{"compound": "a-In-Zn-O (cation ratio In:Zn = 1:5)", "system": "In atom (bonded to 4 O; 3.31 Å from the defect) at an O vacancy (charge +2; the missing O was bonded to 2 In and 2 Zn; nearest metals In at 2.2 Å, Zn at 2.2 Å, In at 2.4 Å, Zn at 2.5 Å and Zn at 3.2 Å)", "method": "DFT (r2SCAN)", "remark": "not checked against measurements; a learned potential made the glass; the structure isn't a minimum in HSE06; without the cell's charged background, about 0.2 eV higher per unit of positive charge; with the core hole its sign may differ", "initial-state In 1s core-level binding energy shift relative to the In average in the defect-free film [eV]": 0.23, "initial-state chemical shift of the In 1s XPS binding energy from the same atom's defect-free value [eV]": -0.02}
{"compound": "zinc-blende GaP", "space_group": "F-43m", "system": "Nb on Ga's site, charge +1, spin 1/2, about D2d symmetry, nucleus: Nb with 4 P at 2.42 Å, part of the defect and with the most spin", "method": "r2SCAN on HSE06 geometries", "remark": "transition-metal guests' couplings missed their lab check; the orbital term is left out, and may be large; in a test radical the isotropic part was over 25% off the all-electron value", "anisotropic hyperfine constant b of ⁹³Nb (A∥ = a + 2b) [MHz]": -55.2}
{"compound": "wurtzite aluminum nitride", "space_group": "P6₃mc", "system": "nearest-neighbor Y_Al–Mg_Al pair, charge +1, spin 1, about C1 symmetry, nucleus: Al with 4 N at 1.86 to 1.90 Å, 3.66 Å from the atom with the most spin", "method": "hybrid DFT (HSE06)", "remark": "the isotropic part lacks core polarization", "smallest-magnitude principal component of A(²⁷Al) [MHz]": -12.7, "aluminum-27 A-tensor principal value ranked second by magnitude [MHz]": -13.7, "²⁷Al principal hyperfine constant Aii (largest in magnitude) [MHz]": -14.1}
{"compound": "atomic H adsorbed on Al/Ni-terminated NiAl(110) precovered with 2.4 acac per nm²", "system": "1.64 nm² cell, acac: acetylacetonate", "method": "RPBE//rev-vdW-DF2", "remark": "the same calculation in rev-vdW-DF2 missed its lab check on clean surfaces; the layer rearranges into a lower form than its reference; the clean surface's cell may differ in width", "coverage-induced change in adsorption energy from the clean surface (positive if weaker) [eV]": -0.07}
{"compound": "wurtzite cadmium sulfide", "system": "point defect Kᵢ", "method": "hybrid DFT (HSE06)", "remark": "a lower state may be missing; this method missed its lab check", "highest stable charge state [e]": 1, "lowest stable charge state [e]": 0.00}
{"compound": "surface reaction SiH₄_ad → SiH₃_ad + H_ad on Si-terminated TaSi₂(101̄2) in the presence of 6.5 coadsorbed I per nm²", "system": "1.53 nm² cell", "method": "r2SCAN+rVV10//rev-vdW-DF2", "remark": "the same calculation in rev-vdW-DF2 missed its lab check on clean surfaces' barriers; the surface itself rearranges; an adsorbed state may be short-lived; the barrier may be far too high, as the path may not begin at the reactant's lowest pose; the layer rearranges into a higher form than its reference, and a lower one may exist; the search may have missed a lower arrangement of the layer; getting through the layer probably has a higher barrier", "ETS − EIS, with the adsorbed reactant as initial state [eV]": 1.06}
{"compound": "H2O2 adsorbed on Rh(111) precovered with 11.9 O per nm²", "system": "1.01 nm² cell", "method": "rev-vdW-DF2", "adsorbate net charge from Bader charge analysis [e]": 0.13, "ΔΦ_ads [eV]": -0.43, "maximum harmonic vibrational wavenumber of the adsorbate [cm⁻¹]": 3504}
{"compound": "gas-phase reaction HfCl4 + B(OH)(OSiH3)2 → Hf(OB(OSiH3)2)Cl3 + HCl", "system": "second reactant: a molecular model of boron's hydroxyl; surface modeled: silica", "method": "PW6B95-D3(BJ)//ωB97X-D3(BJ)", "remark": "not checked against measurements; the new group bends back onto the metal, which a surface may not allow", "ΔHr(T = 298 K) [kJ/mol]": -0.4}
{"compound": "a-In-Ga-O (cation ratio In:Ga = 1:2)", "system": "O atom (bonded to 2 In and 2 Ga; to 2 In and 1 Ga without the defect; 2.70 Å from the defect) at interstitial H (charge -1; as a hydroxyl; nearest metals Ga at 2.4 Å, Ga at 2.6 Å, In at 2.7 Å, Ga at 2.9 Å and In at 2.9 Å)", "method": "DFT (r2SCAN)", "remark": "not checked against measurements; a learned potential made the glass; metals trap two of the electrons, and in HSE06 such forms are almost never as stable as charge +1; includes a lasting rearrangement of the glass; without the cell's charged background, about 0.2 eV higher per unit of positive charge; with the core hole its sign may differ", "initial-state O 1s core-level binding energy shift relative to the O average in the defect-free film [eV]": -0.12, "initial-state chemical shift of the O 1s XPS binding energy from the same atom's defect-free value [eV]": 0.50}
{"compound": "initially bare Si(100), with buckled dimers (p(2×2)), then modified (added H: 6.8 per nm²)", "system": "recoil ejection of SiH from the surface, kick along the outward normal to the group SiH as a whole, which has 3 Si-Si bonds to the surface and whose Si lies 1.40 Å below the highest atom, 1.18 nm² cell at 0 K", "method": "r2SCAN+rVV10 on r2SCAN geometries", "remark": "the same calculation in r2SCAN missed its lab check on differences between elements' cohesive energies", "frozen-geometry removal energy E_rem of neutral SiH [eV]": 7.25}
{"compound": "elementary step SiH₃Cl* → SiH₂Cl* + H* on RuSi(110) (CsCl structure, Ru/Si termination) precovered with 7.2 Cl nm⁻²", "system": "0.97 nm² cell", "method": "harmonic transition-state theory on RPBE//rev-vdW-DF2", "remark": "the layer rearranges into a higher form than its reference, and a lower one may exist; the surface itself rearranges; the reactant is unbound in this method, so this means little", "log10 of the forward rate constant in s⁻¹ at 200 °C": 9.9, "log10 of the forward rate constant in s⁻¹ at 300 °C": 10.4, "log10 of the forward rate constant in s⁻¹ at 400 °C": 10.8}
{"compound": "α-Al₂O₃(0001) after hydroxylation, with 5.1 OH/nm² in terminal and 5.1 OH/nm² in bridging positions", "system": "surface Al atom (bonded to 4 O, and to O of the adsorbate; 1.5 Å below the adsorbate-free surface's top heavy atom) beside intact adsorbed acetylacetone (enol), coverage 0.73 per nm²", "method": "r2SCAN on r2SCAN+rVV10 geometries", "remark": "a bond of the surface opens", "Bader charge on Al in the ground state [e]": 2.51, "QTAIM charge of Al in the presence of the core hole, including the hole's charge [e]": 3.00}
{"compound": "antiferroelectric lead zirconate", "system": "point defect Co_Zr", "method": "DFT (r2SCAN)", "cobalt Bader net charge at a total defect charge of +7 [e]": 1.71, "cobalt Bader net charge at a total defect charge of -2 [e]": 1.37, "cobalt Bader net charge at a total defect charge of -5 [e]": 0.38}
{"compound": "reaction of Si(SiH₃)₂F-H with H₃O⁺ in water that cleaves the Si-H bond by acid hydrolysis (cluster model of silicon)", "system": "3 further explicit waters, etchant at 1 mol/L, associative path", "method": "LC-ωPBE-D3(BJ)/SMD//B3LYP-D4", "remark": "this method missed its lab check; probably too high, as the hydronium must stay beside the bond", "free energy of the pre-reaction complex with respect to the isolated reactants at 25 °C [kJ/mol]": 34.8, "relative Gibbs energy of the intermediate adduct (25 °C, separated reactants taken as zero) [kJ/mol]": 61.7, "ΔG(separated reactants → TS2) at 25 °C (2 H transfers with Si–H bond breaking) [kJ/mol]": 109.7, "Gibbs free energy change from the separated reactants to the product complex at 25 °C [kJ/mol]": -31.0}
{"compound": "dinickel silicide (Ni₂Si)", "space_group": "Pnma", "system": "point defect Ga_Si", "method": "RPBE on r2SCAN geometries", "remark": "not checked against measurements", "defect formation energy of dissolved Ga, chemical potentials fixed by bulk Ga and bulk Si [eV]": 0.46}
{"compound": "TiB2", "space_group": "P6/mmm", "system": "N trapped at a vacancy of B", "method": "r2SCAN+rVV10 on rescaled r2SCAN geometries", "remark": "not checked against measurements", "common logarithm of the vacancy content per matrix atom that puts half of the N in N–vacancy complexes at 100 °C": -67.9, "common logarithm of the vacancy content per matrix atom that puts half of the N in N–vacancy complexes at 400 °C": -37.6, "common logarithm of the vacancy content per matrix atom that puts half of the N in N–vacancy complexes at 800 °C": -23.5}